DFT results

The reaction [C7H5O2]* + Hf(NMe2)4 → NMe2* + [C7H5O2]Hf(NMe2)3* (Hf(NMe2)4 = tetrakis(dimethylamido)hafnium) at a full inhibitor layer of benzoic acid (bound by PhCOOH + OH* → C7H5O2* + H2O; 5.0 per nm²) on a-HfO2 with a surface OH coverage of 6.7 per nm² (slab cell with a surface area of 1.19 nm²) was studied in HSE06-D3(BJ)//r²SCAN+rVV10 (remark: not checked against measurements; from a constrained structure, not a true saddle; one patch of a glass that a learned potential made), where its transition-state energy referenced to the reactants at infinite separation equals 5.94 eV and its activation energy Ea referenced to the adsorbed state equals 6.73 eV.